DFT results

When Bi2Mg2Ba in P-3m1, #164 is calculated with r2SCAN+rVV10, the ΔEf is -0.8 eV/atom.
We ran r²SCAN on SnGa5Sr2 in Cmcm, #63 and found that its ΔEf is -0.5 eV/atom.
We ran r²SCAN on RbInSe2O8 in R-3, #148 and found that its ΔEf is -1.2 eV/atom.
We ran r2SCAN+rVV10 on NpAg2KBr8 in P-1, #2 and found that its ΔEf is -1.1 eV/atom.
When Th2(BO4)(PO4) in P21/c is calculated with r²SCAN, the ΔEf is -3.4 eV/atom.
We ran r²SCAN on AgIrMg2 in Fm-3m, #225 and found that its ΔEf is -0.3 eV/atom.
When C10H8N2O8Se2V2 in P-1, #2 is calculated with r2SCAN+rVV10, the ΔEf is -0.6 eV/atom.
We ran r²SCAN on Cr8InCu3S16 in R3m, #160 and found that its ΔEf is -0.9 eV/atom.
When HgCuCsS2 in P2/c, #13 is calculated with r2SCAN+rVV10, the ΔEf is -0.7 eV/atom.
We ran r2SCAN+rVV10 on C13H11N3OS in P-1, #2 and found that its ΔEf is 0.0 eV/atom.
When Ni6Ca3Ge2 in Im-3m, #229 is calculated with r²SCAN, the ΔEf is -0.3 eV/atom.
When Pt9Pd2Cr in P4/mmm, #123 is calculated with r²SCAN, the ΔEf is -0.1 eV/atom.
When SrAcNpN4 in I4mm is calculated with r²SCAN, the ΔEf is -1.3 eV/atom.
We ran r²SCAN on LiTlZn2O4 in I-42m and found that its ΔEf is -1.4 eV/atom.
When Pd3Mo in R-3m, #166 is calculated with r²SCAN, the ΔEf is 0.0 eV/atom.
We ran r²SCAN on Au4Ag9La11 in Cmmm, #65 and found that its ΔEf is -0.5 eV/atom.